Relaxed structures from a DFT study of C on Hf's site near the interface of amorphous HfO2 on amorphous SiO2

They can include metastable forms and reference structures, such as a clean host or a free molecule. Learned potentials proposed many of the starting structures, and made any amorphous part.

A periodic cell (CHf39O150Si35), relaxed in r2SCAN:
225
Lattice="11 0 0 0 11 0 0 0 24.3671" pbc="T T T"
O 5.319 10.562 0.032
Si 8.124 2.442 0.102
Hf 7.822 7.273 0.274
O 1.723 3.086 0.441
O 0.884 8.926 0.505
O 7.261 1.314 0.947
Hf 4.173 7.345 0.887
O 4.42 1.421 1.01
O 9.415 2.928 0.998
Hf 10.232 4.936 1.12
O 6.103 7.713 1.175
O 8.893 8.623 1.372
Hf 7.481 10.202 1.482
Hf 0.3 10.603 1.46
O 8.45 5.833 1.671
O 2.244 0.177 1.792
O 9.289 0.109 1.928
Hf 2.459 2.224 2.066
O 0.526 5.934 2.173
O 3.226 8.716 2.18
O 3.266 6.282 2.378
Hf 5.791 1.921 2.712
O 4.295 3.275 2.657
O 0.349 1.491 2.838
O 5.582 10.822 2.763
O 0.222 9.121 2.928
Hf 9.349 1.921 3.013
O 7.453 3.024 2.954
O 9.83 4.182 3.152
Hf 1.702 7.603 3.171
O 7.505 9.285 3.28
O 1.699 3.579 3.384
Hf 9.354 8.366 3.378
Hf 3.466 10.306 3.351
Hf 7.851 4.952 3.483
O 5.944 5.48 3.74
Hf 3.965 5.013 3.766
O 2.893 1.212 4.001
O 8.168 0.654 4.184
Hf 0.387 5.011 4.288
O 10.852 7.096 4.323
O 8.299 6.789 4.401
O 2.156 6.006 4.631
O 2.51 8.812 4.613
O 5.649 1.572 4.694
Hf 6.482 10.255 4.766
Hf 1.229 2.006 4.922
O 10.027 2.34 5.049
O 4.499 10.201 5.109
O 9.359 9.176 5.254
O 3.859 3.823 5.422
O 6.053 8.262 5.41
O 0.302 0.207 5.53
O 7.68 4.483 5.535
O 4.419 6.312 5.585
O 1.229 3.865 5.798
Hf 6.485 6.337 5.778
Hf 9.178 0.333 5.929
O 10.177 5.321 5.975
Hf 9.797 7.321 6.146
Hf 4.032 8.408 6.132
Hf 4.44 2.042 6.214
O 2.397 1.611 6.616
Hf 9.196 3.583 6.596
Hf 2.706 5.145 6.639
O 7.263 10.678 6.564
O 8.368 1.825 7.053
O 8.046 6.887 7.087
O 0.416 8.068 7.102
Hf 0.818 10.104 7.077
O 2.739 9.696 7.381
O 4.863 0.487 7.503
O 5.825 2.816 7.539
O 3.118 7.016 7.478
O 9.806 10.365 7.651
O 5.046 8.725 7.88
O 10.978 3.065 7.984
O 3.322 3.715 8.012
O 1.177 5.544 8.015
O 5.822 5.773 7.999
Hf 6.754 0.969 8.169
Hf 1.808 2.224 8.499
O 8.796 4.249 8.461
O 0.876 0.426 8.601
Hf 1.615 7.455 8.78
Hf 7.768 6.026 8.93
Hf 4.002 10.318 8.959
Hf 5.076 3.963 9.192
Hf 10.802 4.639 9.26
O 9.743 6.47 9.33
Hf 4.868 7.351 9.328
O 3.309 1.25 9.488
O 8.409 1.113 9.572
O 0.372 8.943 9.599
O 6.092 10.429 9.558
Hf 10.093 10.765 9.644
O 3.157 8.471 9.68
O 6.9 7.561 9.82
O 3.811 5.755 9.922
O 5.945 2.174 10.008
O 6.845 4.595 10.137
O 1.364 3.532 10.266
Hf 7.954 2.882 10.541
O 1.063 6.284 10.498
O 9.026 9.26 10.613
O 9.811 3.68 10.885
Hf 10.381 7.677 10.927
O 10.826 0.91 11.031
O 3.977 3.609 10.987
Hf 7.032 9.343 10.976
O 5.107 8.317 11.29
O 3.874 10.564 11.259
Hf 4.188 1.648 11.377
Hf 2.585 5.049 11.425
Hf 0.253 2.588 11.871
O 8.987 6.646 11.993
Si 4.165 9.286 12.207
O 7.313 10.875 12.152
O 2.357 1.865 12.313
O 7.841 2.411 12.41
O 0.338 7.987 12.593
O 5.419 1.56 12.899
O 0.99 4.343 12.934
Si 6.983 1.175 13.04
O 3.468 5.87 12.995
O 7.253 8.228 13.013
O 2.932 8.657 13.041
Si 8.398 7.101 13.402
O 5.19 9.749 13.411
O 0.31 1.863 13.743
Si 1.847 1.406 13.818
O 2.011 10.839 13.998
Si 0.056 7.663 14.14
Si 6.134 8.679 14.162
O 9.623 4.192 14.296
O 7.719 5.936 14.288
Si 0.225 4.594 14.385
Si 4.303 6.034 14.363
O 5.323 7.315 14.4
O 9.461 7.874 14.363
Si 2.333 9.335 14.403
O 7.432 0.907 14.575
O 5.082 4.625 14.607
O 0.415 6.173 14.612
O 2.799 2.155 14.867
O 0.994 8.659 14.986
Si 8.421 4.804 15.222
O 6.992 9.393 15.335
O 3.414 9.292 15.606
O 0.736 3.881 15.739
O 3.441 6.282 15.734
O 7.229 3.852 15.811
Si 7.615 10.863 15.775
Si 5.603 3.93 15.983
O 4.945 2.468 16.263
O 9.157 10.888 16.312
Si 3.398 1.999 16.359
O 9.194 5.458 16.491
O 0.289 1.439 16.825
O 3.089 0.515 16.896
Si 0.896 2.957 17.046
O 6.748 0.328 17.056
Si 3.329 9.941 17.086
O 5.042 4.84 17.224
Si 4.169 6.219 17.191
O 2.492 2.929 17.332
O 5.269 7.384 17.432
Si 10.005 0.658 17.469
O 4.709 9.853 17.849
O 2.295 9.081 17.994
Si 8.911 5.75 18.052
O 9.148 1.835 18.216
O 7.543 6.529 18.182
Si 6.141 10.407 18.219
O 3.063 6.497 18.341
O 0.156 3.538 18.37
O 7.039 9.075 18.45
Si 6.423 7.578 18.552
O 10.089 6.638 18.695
O 10.407 10.619 18.659
O 8.716 4.357 18.838
Si 9.726 3.125 19.019
Si 2.561 7.878 19.067
O 5.968 0.257 19.567
O 1.228 7.506 19.855
O 5.934 7.282 20.069
Si 10.665 7.271 20.056
O 3.612 8.418 20.181
Si 9.929 10.291 20.184
O 9.994 8.691 20.438
O 8.386 10.703 20.402
O 9.843 2.841 20.621
Si 7.052 0.537 20.705
O 7.342 2.111 20.746
Si 4.734 7.681 21.082
O 10.77 0.146 21.259
O 10.4 6.209 21.277
Si 8.532 2.819 21.568
O 4.053 6.362 21.701
O 8.048 4.317 21.894
O 6.451 0.113 22.137
O 5.357 8.699 22.203
O 5.388 4.229 22.385
O 1.2 1.972 22.452
O 2.762 4.136 22.496
Si 0.663 0.395 22.596
O 1.622 10.043 22.583
Si 4.053 5.101 22.725
Si 10.94 6.166 22.795
Si 6.844 4.651 22.926
O 1.08 7.294 22.879
O 8.695 2.028 22.995
Si 6.066 9.863 23.04
Si 1.548 3.359 23.223
O 6.939 6.214 23.232
O 3.786 0.813 23.325
O 0.344 4.599 23.324
Si 1.712 8.696 23.52
O 3.248 8.335 23.827
O 7.369 9.307 23.862
O 10.931 0.378 24.027
O 9.789 6.357 23.955
O 4.126 5.635 24.234
C 4.441 0.645 24.313
O 7.152 3.735 24.266

A periodic cell (CHf39O150Si35), relaxed in r2SCAN:
225
Lattice="11 0 0 0 11 0 0 0 24.3671" pbc="T T T"
Si 8.144 2.373 0.141
Hf 7.819 7.395 0.166
O 1.925 2.809 0.299
O 0.952 8.903 0.542
O 4.39 1.537 0.945
Hf 4.195 7.265 0.892
O 7.243 1.254 0.974
O 9.427 2.851 1.061
Hf 10.308 4.838 1.201
O 6.055 7.807 1.188
Hf 0.326 10.584 1.449
O 8.581 5.833 1.517
O 8.848 8.632 1.454
Hf 7.502 10.2 1.593
O 2.276 0.169 1.801
O 9.329 0.103 1.967
Hf 2.438 2.219 2.142
O 3.245 8.677 2.187
O 0.537 5.936 2.287
O 3.262 6.24 2.396
O 4.292 3.254 2.709
O 5.566 10.831 2.726
Hf 5.802 1.927 2.753
O 0.372 1.484 2.859
O 0.238 9.116 2.937
O 7.452 3.025 2.958
Hf 9.361 1.912 3.065
Hf 1.711 7.585 3.166
O 9.806 4.153 3.258
O 1.647 3.594 3.37
Hf 7.861 4.992 3.386
Hf 9.372 8.377 3.426
O 7.513 9.292 3.389
Hf 3.465 10.271 3.35
O 5.952 5.497 3.699
Hf 3.982 5.019 3.792
O 2.89 1.201 4.025
O 8.164 0.658 4.213
Hf 0.382 5.037 4.342
O 8.309 6.773 4.354
O 10.866 7.12 4.4
O 2.525 8.793 4.621
O 5.659 1.552 4.719
O 2.172 6 4.67
Hf 6.471 10.276 4.82
Hf 1.226 1.992 4.964
O 10.037 2.303 5.097
O 4.49 10.198 5.116
O 9.379 9.169 5.311
O 3.86 3.807 5.431
O 6.052 8.262 5.428
O 7.681 4.483 5.468
O 0.317 0.19 5.56
O 4.447 6.288 5.593
Hf 6.51 6.335 5.745
O 1.245 3.857 5.811
Hf 9.19 0.321 5.965
O 10.18 5.322 6.037
Hf 4.038 8.398 6.141
Hf 4.439 2.042 6.244
Hf 9.83 7.331 6.205
O 2.402 1.598 6.642
Hf 9.149 3.59 6.574
O 7.277 10.661 6.6
Hf 2.725 5.138 6.654
O 8.359 1.821 7.067
O 8.039 6.872 7.074
O 0.447 8.067 7.14
Hf 0.838 10.104 7.117
O 2.758 9.697 7.388
O 4.878 0.484 7.513
O 5.837 2.821 7.548
O 3.14 7.01 7.49
O 9.82 10.368 7.683
O 5.056 8.727 7.89
O 10.986 3.05 7.992
O 3.339 3.695 8.019
O 1.206 5.533 8.029
O 5.825 5.762 8.017
Hf 6.76 0.976 8.197
Hf 1.813 2.224 8.526
O 8.786 4.236 8.454
O 0.893 0.422 8.639
Hf 1.639 7.443 8.806
Hf 7.771 6.023 8.929
Hf 4.016 10.314 8.973
Hf 5.085 3.966 9.205
Hf 10.804 4.629 9.241
O 9.757 6.474 9.29
Hf 4.88 7.345 9.327
O 3.328 1.25 9.498
O 8.421 1.115 9.587
O 0.39 8.94 9.614
O 6.099 10.43 9.571
O 3.17 8.471 9.69
Hf 10.101 10.767 9.674
O 6.912 7.563 9.814
O 3.805 5.758 9.926
O 5.959 2.178 10.012
O 6.854 4.602 10.151
O 1.367 3.531 10.271
Hf 7.964 2.89 10.544
O 1.063 6.278 10.509
O 9.034 9.252 10.617
O 9.817 3.697 10.882
Hf 10.387 7.667 10.92
O 3.985 3.612 11
Hf 7.04 9.336 10.983
O 10.826 0.917 11.057
O 5.114 8.31 11.29
O 3.882 10.561 11.265
Hf 4.184 1.648 11.389
Hf 2.589 5.048 11.438
Hf 0.248 2.603 11.882
O 8.986 6.629 11.965
O 7.331 10.876 12.145
Si 4.172 9.279 12.208
O 2.354 1.863 12.317
O 7.853 2.417 12.411
O 0.329 7.986 12.592
O 5.431 1.557 12.896
O 1.012 4.344 12.94
Si 6.997 1.175 13.032
O 3.469 5.884 13.002
O 7.26 8.212 12.999
O 2.934 8.659 13.038
Si 8.396 7.073 13.378
O 5.205 9.739 13.407
Si 1.839 1.404 13.821
O 0.307 1.875 13.751
O 1.991 10.835 13.992
Si 0.052 7.655 14.138
O 7.71 5.892 14.236
Si 6.15 8.67 14.156
O 9.638 4.175 14.263
Si 0.235 4.591 14.387
Si 4.311 6.035 14.368
O 5.342 7.307 14.403
O 9.451 7.838 14.354
Si 2.326 9.335 14.398
O 7.449 0.904 14.56
O 5.068 4.612 14.595
O 0.422 6.17 14.61
O 2.795 2.148 14.869
O 0.989 8.654 14.982
Si 8.408 4.761 15.173
O 7.019 9.384 15.32
O 3.418 9.301 15.59
O 7.222 3.798 15.749
O 3.468 6.29 15.749
O 0.737 3.896 15.751
Si 7.636 10.858 15.756
Si 5.603 3.909 15.961
O 4.941 2.453 16.258
O 9.176 10.897 16.289
Si 3.393 1.994 16.361
O 9.147 5.412 16.453
O 0.294 1.456 16.807
O 3.083 0.513 16.902
O 6.765 0.322 17.029
Si 0.901 2.968 17.056
Si 3.343 9.94 17.076
O 5.079 4.831 17.21
Si 4.207 6.213 17.202
O 2.498 2.934 17.333
Si 10.011 0.678 17.45
O 5.314 7.369 17.458
O 4.728 9.857 17.83
Si 8.936 5.724 18.018
O 2.328 9.069 17.985
O 9.152 1.845 18.209
O 7.619 6.574 18.223
Si 6.153 10.424 18.204
O 3.093 6.483 18.346
O 0.166 3.528 18.388
O 7.04 9.096 18.487
O 10.199 6.556 18.552
Si 6.461 7.584 18.584
O 10.419 10.64 18.63
O 8.724 4.353 18.844
Si 9.733 3.121 19.038
Si 2.574 7.866 19.06
O 5.983 0.338 19.51
O 1.216 7.552 19.812
Si 10.659 7.236 19.939
O 5.957 7.265 20.093
Si 9.894 10.229 20.116
O 3.621 8.376 20.195
O 9.879 8.625 20.223
O 8.386 10.744 20.375
O 9.856 2.819 20.639
Si 7.06 0.59 20.663
O 7.361 2.157 20.774
Si 4.74 7.64 21.096
O 10.378 6.223 21.169
O 10.783 10.93 21.258
Si 8.567 2.825 21.617
O 4.094 6.296 21.713
O 8.095 4.314 22.005
O 6.394 0.15 22.064
O 5.345 8.698 22.204
O 1.43 1.674 22.265
O 5.439 4.144 22.396
Si 0.708 0.22 22.543
O 2.897 3.93 22.451
O 1.79 10.004 22.621
Si 4.101 5.021 22.723
Si 10.573 6.625 22.737
O 0.978 7.433 22.767
O 8.712 1.986 23.027
Si 6.858 4.583 23.019
Si 5.955 9.946 22.995
O 3.757 1.428 23.198
Si 2.42 2.567 23.151
O 9.334 7.497 23.263
O 6.821 6.114 23.419
Si 1.741 8.643 23.53
O 10.657 5.311 23.718
O 3.26 8.209 23.825
O 10.991 0.314 23.982
O 7.168 9.494 23.976
O 4.925 10.756 24.099
C 4.361 0.923 24.204
O 4.103 5.528 24.241
O 7.135 3.635 24.336

A periodic cell (CHf39O150Si35), relaxed in r2SCAN:
225
Lattice="11 0 0 0 11 0 0 0 24.3671" pbc="T T T"
Si 8.14 2.334 0.134
O 5.624 10.062 0.082
O 4.019 1.868 0.21
Hf 7.971 7.177 0.224
O 0.929 8.911 0.535
O 1.384 3.272 0.578
Hf 4.312 7.497 0.887
O 7.303 1.208 1.001
O 9.426 2.846 1.025
Hf 10.363 4.837 1.131
O 6.288 7.732 1.204
Hf 7.343 10.017 1.326
O 8.922 8.562 1.404
Hf 0.313 10.608 1.471
O 8.54 5.704 1.63
O 2.284 0.275 1.721
O 9.345 0.011 2.036
Hf 2.341 2.281 2.107
O 0.59 5.935 2.179
O 3.257 8.784 2.166
O 3.374 6.366 2.368
O 4.284 3.168 2.584
O 0.366 1.516 2.847
O 5.405 10.968 2.76
Hf 5.851 1.954 2.934
Hf 9.328 1.843 2.993
O 7.519 3.029 3.001
O 0.279 9.167 2.953
Hf 1.739 7.627 3.129
O 9.896 4.168 3.16
O 7.413 9.337 3.232
O 1.707 3.631 3.42
Hf 7.913 4.982 3.442
Hf 9.355 8.487 3.368
Hf 3.443 10.37 3.36
Hf 3.971 5.02 3.72
O 5.965 5.411 3.717
O 2.807 1.235 4.003
O 8.077 0.679 4.224
Hf 0.384 5.072 4.291
O 10.83 7.146 4.294
O 8.288 6.832 4.36
O 2.176 6.025 4.603
O 2.529 8.794 4.609
O 5.624 1.664 4.844
Hf 6.472 10.24 4.793
Hf 1.193 2.024 4.969
O 9.999 2.307 5.062
O 4.493 10.214 5.112
O 9.296 9.235 5.269
O 3.835 3.84 5.38
O 6.05 8.265 5.415
O 7.695 4.507 5.533
O 0.289 0.208 5.561
O 4.433 6.306 5.555
Hf 6.493 6.328 5.746
O 1.204 3.9 5.809
Hf 9.152 0.352 5.945
O 10.167 5.356 5.97
Hf 9.772 7.348 6.114
Hf 4.023 8.412 6.115
Hf 4.402 2.153 6.372
Hf 9.189 3.592 6.584
Hf 2.705 5.153 6.615
O 7.241 10.678 6.595
O 2.366 1.632 6.65
O 8.349 1.844 7.077
O 8.033 6.901 7.07
O 0.388 8.072 7.093
Hf 0.793 10.107 7.111
O 3.099 7.025 7.443
O 2.719 9.705 7.389
O 4.852 0.514 7.535
O 5.861 2.851 7.621
O 9.781 10.394 7.677
O 5.029 8.736 7.882
O 10.969 3.067 7.989
O 3.366 3.679 7.963
O 1.197 5.531 8.031
O 5.816 5.787 8.012
Hf 6.755 0.965 8.191
O 8.801 4.276 8.444
Hf 1.781 2.224 8.539
O 0.861 0.436 8.634
Hf 1.609 7.456 8.767
Hf 7.768 6.038 8.913
Hf 3.99 10.317 8.968
Hf 5.082 3.991 9.245
Hf 10.787 4.647 9.259
O 9.74 6.481 9.334
Hf 4.874 7.358 9.324
O 3.297 1.251 9.508
O 8.396 1.123 9.601
O 0.364 8.951 9.584
O 6.086 10.429 9.576
O 3.149 8.46 9.678
Hf 10.076 10.777 9.667
O 6.904 7.569 9.823
O 3.812 5.75 9.908
O 5.931 2.182 10.07
O 6.859 4.606 10.15
O 1.355 3.54 10.27
O 1.061 6.301 10.503
Hf 7.938 2.879 10.584
O 9.021 9.265 10.628
O 9.801 3.684 10.89
Hf 10.384 7.689 10.93
O 3.96 3.614 11.008
Hf 7.026 9.343 10.994
O 10.813 0.923 11.053
O 5.102 8.313 11.294
O 3.871 10.559 11.272
Hf 4.186 1.646 11.394
Hf 2.574 5.061 11.426
Hf 0.246 2.6 11.889
O 9.008 6.648 12.01
Si 4.164 9.28 12.218
O 7.311 10.874 12.175
O 2.346 1.866 12.321
O 7.827 2.409 12.452
O 0.331 8.036 12.596
O 5.404 1.547 12.928
O 1.01 4.353 12.933
O 3.486 5.876 12.975
O 7.253 8.215 13.021
Si 6.969 1.165 13.074
O 2.932 8.653 13.054
Si 8.409 7.101 13.415
O 5.195 9.735 13.422
Si 1.842 1.405 13.827
O 0.308 1.877 13.759
O 1.998 10.836 13.998
Si 0.051 7.688 14.139
Si 6.138 8.665 14.176
O 9.645 4.176 14.276
O 7.746 5.929 14.304
Si 4.315 6.016 14.348
Si 0.24 4.608 14.382
O 5.332 7.298 14.41
O 9.457 7.894 14.374
Si 2.331 9.338 14.413
O 7.407 0.893 14.611
O 5.093 4.604 14.584
O 0.406 6.191 14.583
O 2.799 2.142 14.88
O 0.994 8.663 15.002
Si 8.443 4.776 15.215
O 6.998 9.375 15.35
O 3.414 9.296 15.612
O 0.767 3.928 15.745
O 3.426 6.245 15.704
O 7.24 3.83 15.793
Si 7.625 10.842 15.802
Si 5.611 3.906 15.962
O 4.953 2.444 16.256
O 9.181 10.884 16.304
Si 3.401 1.985 16.371
O 9.248 5.385 16.487
O 0.294 1.484 16.776
O 3.078 0.507 16.922
Si 0.909 2.988 17.045
O 6.796 0.275 17.117
Si 3.334 9.93 17.1
O 5.045 4.819 17.198
Si 4.15 6.183 17.162
O 2.505 2.935 17.337
Si 10.029 0.692 17.437
O 5.226 7.371 17.402
O 4.72 9.848 17.844
Si 8.914 5.742 18.025
O 7.519 6.486 18.028
O 2.318 9.048 18.011
O 9.151 1.863 18.172
O 3.039 6.437 18.309
Si 6.154 10.352 18.263
O 0.165 3.539 18.384
Si 6.399 7.494 18.512
O 7.011 8.995 18.506
O 10.504 10.692 18.633
O 10.042 6.691 18.671
O 8.735 4.381 18.872
Si 9.723 3.126 19.019
Si 2.578 7.82 19.058
O 5.971 0.184 19.618
O 1.236 7.449 19.834
O 5.919 7.07 20
Si 10.661 7.304 20.023
Si 10.004 10.348 20.146
O 3.654 8.309 20.172
O 8.462 10.761 20.297
O 10.067 8.754 20.394
O 9.808 2.786 20.613
Si 7.083 0.451 20.737
O 7.289 2.041 20.834
Si 4.773 7.535 21.056
O 10.838 0.179 21.254
O 10.344 6.278 21.259
Si 8.518 2.749 21.595
O 4.044 6.247 21.699
O 8.038 4.244 21.935
O 5.476 8.504 22.148
O 6.599 10.892 22.152
O 4.119 1.002 22.427
O 5.372 4.141 22.489
Si 0.656 0.38 22.639
O 1.284 1.94 22.612
O 1.677 10.085 22.649
O 2.818 4.074 22.741
Si 10.95 6.194 22.748
Si 4.092 5.092 22.836
O 1.088 7.325 22.843
O 8.729 1.963 23.018
Si 6.849 4.549 22.992
Si 6.265 9.595 23.041
O 0.321 4.6 23.15
Si 1.475 3.4 23.311
O 6.949 6.105 23.296
C 4.08 1.411 23.497
Si 1.745 8.691 23.538
O 7.698 9.03 23.643
O 3.278 8.318 23.796
O 10.863 0.328 24.029
O 9.882 6.322 23.981
O 7.143 3.608 24.307
O 4.232 5.734 24.293

A periodic cell (CHf39O150Si35, charge +1, net moment 1 μB), relaxed in r2SCAN:
225
Lattice="11 0 0 0 11 0 0 0 24.3671" pbc="T T T"
O 7.016 3.823 0.007
Si 7.871 2.443 0.133
Hf 7.822 7.479 0.118
O 2.552 0.28 0.357
O 1.655 2.996 0.389
O 0.766 8.855 0.422
O 6.827 1.389 0.9
Hf 4.159 7.486 0.883
O 9.212 2.873 1.024
Hf 10.281 4.788 1.128
O 6.064 8.084 1.216
Hf 10.576 10.273 1.16
O 8.923 8.825 1.332
O 8.62 5.961 1.54
Hf 7.145 10.161 1.536
O 8.826 0.234 1.835
Hf 1.952 1.916 2.051
O 3.1 8.953 2.138
O 0.128 1.066 2.22
O 3.813 1.193 2.249
O 0.602 5.749 2.253
O 3.33 6.504 2.46
O 4.579 3.649 2.588
Hf 5.636 2.01 2.728
O 5.683 10.768 2.827
O 0.124 9.113 2.875
Hf 9.247 1.867 3.004
O 7.453 2.984 3.034
O 9.79 4.096 3.198
Hf 1.694 7.685 3.205
Hf 7.865 4.951 3.346
Hf 9.314 8.298 3.398
O 7.521 9.205 3.352
Hf 3.601 10.403 3.37
O 1.432 3.19 3.502
Hf 4.128 5.167 3.737
O 6.065 5.731 3.719
O 2.107 0.619 3.884
Hf 0.414 4.941 4.245
O 8.21 0.59 4.299
O 10.928 7.062 4.327
O 8.392 6.703 4.401
O 2.208 5.835 4.638
O 5.523 1.595 4.722
O 2.601 8.618 4.677
Hf 6.538 10.238 4.813
O 10.115 2.215 5.019
O 4.53 10.186 5.134
Hf 1.2 1.806 5.178
O 3.912 3.849 5.346
O 9.396 9.078 5.294
O 7.664 4.448 5.44
O 6.117 8.278 5.469
O 4.509 6.315 5.633
Hf 6.592 6.361 5.745
O 0.309 0.085 5.839
O 1.34 3.81 5.901
O 10.245 5.222 5.934
Hf 9.229 0.214 6.021
Hf 9.912 7.25 6.148
Hf 4.084 8.414 6.156
Hf 4.58 2.211 6.374
Hf 9.129 3.55 6.495
Hf 2.859 5.183 6.616
O 7.291 10.64 6.637
O 2.564 1.594 6.651
O 8.485 1.765 7.099
O 8.142 6.831 7.069
O 0.507 7.957 7.146
O 2.768 9.718 7.446
Hf 0.792 9.983 7.404
O 3.239 7.009 7.531
O 4.95 0.549 7.555
O 6.04 2.872 7.627
O 0.132 3.091 7.706
O 9.746 10.274 7.813
O 5.111 8.758 7.92
O 3.513 3.676 7.957
O 1.318 5.485 8.009
O 5.9 5.774 8.054
Hf 6.848 0.94 8.216
O 8.904 4.255 8.361
Hf 1.932 2.214 8.538
O 0.825 0.538 8.742
Hf 1.733 7.382 8.836
Hf 7.851 6.03 8.933
Hf 4.101 10.305 8.98
Hf 10.86 4.627 9.165
Hf 5.165 3.999 9.268
O 9.854 6.457 9.271
Hf 4.951 7.345 9.331
O 3.372 1.241 9.5
O 0.469 8.944 9.544
O 8.464 1.154 9.64
O 6.19 10.436 9.588
O 3.23 8.457 9.714
O 6.996 7.583 9.798
Hf 10.06 10.829 9.777
O 3.863 5.756 9.938
O 5.982 2.197 10.089
O 1.382 3.475 10.187
O 6.955 4.614 10.167
O 1.112 6.229 10.489
Hf 7.979 2.89 10.633
O 9.099 9.253 10.681
O 9.865 3.674 10.809
Hf 10.435 7.665 10.897
O 3.999 3.615 11.009
Hf 7.089 9.33 11.025
O 10.777 0.871 11.236
O 3.957 10.564 11.243
O 5.176 8.305 11.279
Hf 4.219 1.649 11.411
Hf 2.625 5.053 11.47
Hf 0.287 2.609 11.882
O 9.005 6.632 11.891
O 7.373 10.909 12.147
Si 4.218 9.274 12.188
O 2.365 1.877 12.304
O 7.856 2.45 12.492
O 0.394 7.885 12.56
O 5.435 1.553 12.921
O 1.044 4.357 12.934
O 3.514 5.914 12.983
O 7.291 8.2 12.988
O 2.949 8.687 12.983
Si 7.002 1.178 13.068
Si 8.423 7.04 13.324
O 5.255 9.722 13.386
Si 1.858 1.431 13.827
O 0.34 1.949 13.773
O 1.97 10.855 13.949
O 7.72 5.849 14.145
Si 0.092 7.608 14.118
Si 6.188 8.655 14.161
O 9.662 4.174 14.264
O 9.487 7.787 14.295
Si 2.326 9.355 14.344
Si 0.263 4.566 14.41
Si 4.334 6.037 14.372
O 5.378 7.298 14.418
O 7.401 0.901 14.595
O 5.066 4.603 14.588
O 0.47 6.144 14.634
O 2.83 2.165 14.86
O 0.997 8.659 14.924
Si 8.409 4.763 15.148
O 7.064 9.366 15.315
O 3.428 9.323 15.517
O 7.22 3.816 15.746
O 3.446 6.292 15.714
O 0.739 3.889 15.79
Si 7.667 10.843 15.762
Si 5.599 3.908 15.966
O 9.225 10.952 16.199
O 4.959 2.442 16.265
Si 3.404 1.998 16.366
O 9.114 5.478 16.41
O 0.317 1.458 16.847
O 3.059 0.513 16.869
Si 3.334 9.94 17.011
O 6.855 0.267 17.079
Si 0.913 2.97 17.106
O 5.03 4.828 17.195
Si 4.129 6.193 17.194
O 2.518 2.937 17.346
Si 9.995 0.698 17.426
O 5.202 7.366 17.496
O 4.737 9.858 17.718
O 2.301 9.06 17.885
Si 8.868 5.765 17.978
O 9.159 1.869 18.21
O 7.488 6.511 18.184
Si 6.136 10.388 18.206
O 2.966 6.449 18.295
O 0.182 3.52 18.448
O 10.066 6.691 18.506
Si 6.364 7.534 18.613
O 6.965 9.041 18.566
O 10.272 10.58 18.561
O 8.734 4.386 18.794
Si 2.489 7.865 18.979
Si 9.716 3.147 19.056
O 5.892 0.338 19.469
O 1.119 7.62 19.739
Si 10.562 7.316 19.903
O 5.856 7.182 20.115
O 3.555 8.382 20.09
Si 9.783 10.29 20.082
O 9.806 8.694 20.296
O 8.285 10.808 20.413
Si 6.936 0.653 20.638
O 7.226 2.228 20.696
O 9.724 2.89 20.672
O 10.756 0.104 21.072
O 10.278 6.253 21.097
Si 4.622 7.656 21.056
Si 8.387 2.904 21.594
O 3.902 6.381 21.732
O 6.188 0.258 22.012
O 7.923 4.402 21.978
O 5.214 8.754 22.122
O 1.333 1.7 22.407
O 5.294 4.294 22.437
Si 0.568 0.241 22.451
O 1.603 9.978 22.489
O 2.746 4.048 22.596
Si 10.511 6.623 22.662
O 0.942 7.375 22.683
Si 3.953 5.149 22.79
Si 5.752 10.036 22.918
O 8.435 2.064 23.013
Si 6.726 4.71 23.026
O 9.309 7.546 23.227
Si 2.271 2.673 23.278
O 6.745 6.254 23.433
Si 1.613 8.645 23.438
O 3.704 1.689 23.456
O 10.541 5.317 23.653
O 10.64 0.167 23.768
O 3.133 8.293 23.814
O 7.006 9.609 23.874
C 3.564 0.531 24.048
O 4.559 10.666 23.962
O 4.047 5.737 24.286
